Simulation summary

lanthanum yttrium copper oxide (La2YCuO6) in P2/m, monoclinic by r²SCAN (remark: doubtful: the cell and its end members may not have kept one structure) → energy relative to the composition-weighted average of La3CuO6 and Y3CuO6 in their P2/m forms 37.44 meV per atom